DFT results

* Co3IrRu3Ta [P-4m2], neutral Ta_Co (next to 2 Co, 2 Ir, 6 Ru and 2 Ta), periodic cell with 32 atoms: HSE06 hybrid DFT DOS near EF (about ±0.4 eV) 0.621 states/eV per atom
* Ag6TaNbTe8 [P-4m2], Pb substituting for Ag (site 1 of 3), 1 in 12: HSE06 hybrid DFT total magnetization of the cell 1 μB, largest single-site spin moment (m_max) 0.391 μB
* CaInN [P4/nmm], neutral N vacancy, 24-atom cell, from the pure elements: SevenNet-l3i5 (machine-learned potential) defect formation energy 0.1 eV
* Ti2TaHfSe8 [C2/m], two-dimensional structure, 2 monolayers: DFT-LDA DOS near EF (about ±0.2 eV) 0.431 states/eV per atom
* AsSBr [P2_1/m], two-dimensional structure, 1 ML: r2SCAN+D3(BJ) E_f -0.4 eV per atom
* Co2RhFe(100) surface [I-4m2], film 3.6 angstroms in thickness: DFT (PBEsol) magnetic moment per atom 1.9 μB per atom
* Ga8P3As5 [Cm], neutral Vac_As (site 5 of 5), 32-atom cell, μi = μi(pure element): MACE-MPA-0 (machine-learned potential) defect formation energy 2.7 eV
* Cu2Ge3O8 [C2/m]: MACE-MPA-0 (machine-learned potential) (remark: not the ground state) isotropic shear modulus μ (Hill approximation) 56.02 GPa, Hill Young's modulus EH 146.8 GPa, Poisson's ratio from the Hill-averaged bulk and shear moduli 0.311, longitudinal acoustic velocity (polycrystalline average) 6.033 km s⁻¹, transverse sound velocity vt of the polycrystalline aggregate 3.162 km s⁻¹, Debye temperature ΘD from the average sound velocity 476.6 K